We ran RPBE//r²SCAN+rVV10 on hydroxylated monoclinic ZrO2(-111), with 4.5 bridging OH per nm², after adsorbing 0.8 HCl per nm² (1.33 nm² cell) (remark: a rebuilt layer, which a real surface needn't reach) and found that its ΔV$_{vac}$ relative to the unmodified surface, referenced to the bulk-like potential in the slab interior is 0.26 eV.
We ran RPBE//r²SCAN+rVV10 on a reorganized amorphous Si$_{3}$N$_{4}$ surface with NH$_{2}$ and NH terminations after displacement of 3.4 NH$_{2}$ nm⁻² by F (surface unit cell of 1.16 nm²) (remark: a rebuilt layer, which a real surface needn't reach; one patch of a glass that a learned potential made; the starting surface has a lower form) and found that its ΔV$_{vac}$ relative to the unmodified surface, referenced to the bulk-like potential in the slab interior is 1.03 eV.
We ran r²SCAN+rVV10 on a reconstructed hydroxylated tetragonal SrTiO$_{3}$(001), SrO-terminated, with OH bridging two Sr and lattice OH, after adsorbing 5.0 HF per nm² (surface unit cell of 1.21 nm²) (remark: a rebuilt layer, which a real surface needn't reach) and found that its ΔV$_{vac}$ relative to the unmodified surface, referenced to the bulk-like potential in the slab interior is 0.86 eV.
We ran HSE06//r²SCAN+rVV10 on O/Si$_{0.5}$Ge$_{0.5}$(100)-p(2×2) (buckled dimers) at 6.5 O nm⁻², from the clean surface (surface unit cell of 1.23 nm²) (remark: a rebuilt layer, which a real surface needn't reach; one random arrangement of the alloy; r2SCAN+rVV10 missed its lab check on level shifts) and found that its ΔV$_{vac}$ relative to the unmodified surface, referenced to the bulk-like potential in the slab interior is -0.43 eV.